DFT results

Task: estimate the ωB97M-V/SMD//B3LYP-D4 result for the second intermediate in the aqueous cleavage of the Si-Si bond of Si(OH)3-Si(OH)3 (a cluster model of silicon) by water (3 further explicit waters, in pure water, associative path; at this point: with the bond broken and a new group on the center).
Answer: intrinsic atomic orbital charge on the central Si 1.94 e and intrinsic atomic orbital charge on the leaving Si 0.93 e

Q: What does ωB97M-V/SMD//B3LYP-D4 give for the third transition state in the aqueous cleavage of the Si-Si bond of SiF-Si at a corner of a ten-atom cage cut from silicon and capped with H, as on a (111) face (a cluster model of silicon) by NH2O⁻ (3 further explicit waters, etchant at 1 mol/L, associative path; at this point: H transfer)?
A: The intrinsic atomic orbital charge on the central Si is 1.13 e and the intrinsic atomic orbital charge on the leaving Si is -0.14 e.

Q: What does ωB97M-V/SMD//B3LYP-D4 give for the second intermediate in the aqueous cleavage of the Si-Ge bond of SiH(GeH3)2-GeH3 (a cluster model of SiGe) by OH⁻ with N(CH3)4⁺ (3 further explicit waters, etchant at 1 mol/L, its parts already together, associative path; at this point: with the bond broken and a new group on the center)?
A: The intrinsic atomic orbital charge on the central Si is 0.75 e, the intrinsic atomic orbital charge on the leaving Ge is -0.36 e and the Si-O Wiberg bond order (new bond) is 0.75.

Task: estimate the ωB97M-V/SMD//B3LYP-D4 result for the fourth transition state in the aqueous cleavage of the Si-Si bond of SiH2(SiH3)-SiH3 (a cluster model of silicon) by F⁻ (6 further explicit waters, etchant at 1 mol/L, associative path; at this point: 2 H transfers).
Answer: intrinsic atomic orbital charge on the central Si 0.89 e and intrinsic atomic orbital charge on the leaving Si 0.04 e

Task: estimate the ωB97M-V/SMD//B3LYP-D4 result for the second intermediate in the aqueous cleavage of the Si-Si bond of SiH(OH)2-SiH3 (a cluster model of silicon) by F⁻ with NH4⁺ (3 further explicit waters, etchant at 1 mol/L, its parts already together, associative path; at this point: with the bond broken and a new group on the center).
Answer: intrinsic atomic orbital charge on the central Si 1.73 e, intrinsic atomic orbital charge on the leaving Si -0.26 e and Si-F Wiberg bond order (new bond) 0.61

Task: estimate the ωB97M-V/SMD//B3LYP-D4 result for the third transition state in the aqueous cleavage of the Si-Ge bond of Si(OH)3-GeH3 (a cluster model of SiGe) by F⁻ with NH4⁺ (3 further explicit waters, etchant at 1 mol/L, its parts already together, associative path; at this point: H transfer).
Answer: intrinsic atomic orbital charge on the central Si 1.96 e and intrinsic atomic orbital charge on the leaving Ge -0.10 e

Q: What does ωB97M-V/SMD//B3LYP-D4 give for the fifth transition state in the aqueous cleavage of the Si-Si bond of SiF3-Si(SiH3)(GeH3)2 (a cluster model of SiGe) by HF2⁻ (3 further explicit waters, etchant at 1 mol/L, associative path; at this point: 2 H transfers)?
A: The intrinsic atomic orbital charge on the central Si is 2.02 e and the intrinsic atomic orbital charge on the leaving Si is -0.37 e.

Q: What does ωB97M-V/SMD//B3LYP-D4 give for the third intermediate in the aqueous cleavage of the Si-Si bond of Si(SiH3)(OH)2-SiH3 (a cluster model of silicon) by HF2⁻ (4 further explicit waters, etchant at 1 mol/L, associative path; at this point: with the bond broken and a new group on the center)?
A: The intrinsic atomic orbital charge on the central Si is 1.57 e, the intrinsic atomic orbital charge on the leaving Si is -0.24 e and the Si-F Wiberg bond order (new bond) is 0.61.

Q: What does ωB97M-V/SMD//B3LYP-D4 give for the fourth transition state in the aqueous cleavage of the Si-Si bond of SiF3-Si(SiH3)(GeH3)2 (a cluster model of SiGe) by F⁻ (3 further explicit waters, etchant at 1 mol/L, associative path; at this point: H transfer)?
A: The intrinsic atomic orbital charge on the central Si is 2.05 e and the intrinsic atomic orbital charge on the leaving Si is -0.34 e.

Q: What does ωB97M-V/SMD//B3LYP-D4 give for the third transition state in the aqueous cleavage of the Si-Ge bond of Si(GeH3)(OH)2-GeH3 (a cluster model of SiGe) by HF (4 further explicit waters, etchant at 1 mol/L, associative path; at this point: H transfer)?
A: The intrinsic atomic orbital charge on the central Si is 1.61 e and the intrinsic atomic orbital charge on the leaving Ge is -0.20 e.

Task: estimate the ωB97M-V/SMD//B3LYP-D4 result for the third intermediate in the aqueous cleavage of the Si-Si bond of SiF3-SiH3 (a cluster model of silicon) by F⁻ with NH4⁺ (3 further explicit waters, etchant at 1 mol/L, its parts already together, associative path; at this point: with the bond broken and a new group on the center).
Answer: intrinsic atomic orbital charge on the central Si 2.08 e, intrinsic atomic orbital charge on the leaving Si -0.24 e and Si-O Wiberg bond order (new bond) 0.59